{"compound": "ordered Hf₀.₇₅Ti₀.₂₅O₂", "space_group": "I4̄2m", "method": "HSE06", "theoretical band-gap energy [eV]": 5.16}
{"compound": "NdSmAl2O6", "space_group": "R32", "method": "HSE06", "remark": "4f levels left out", "theoretical band-gap energy [eV]": 5.99}